DFT results

crystal & space group & system & functional & remark & average electronic part of the relative permittivity \\
\hline
HfSiC2 & P6_3mc & - & DFT (PBEsol) & doubtful & 12.88 \\
Zn2SSe & P3m1 & at 3 GPa & DFT (r2SCAN) & - & 5.878 \\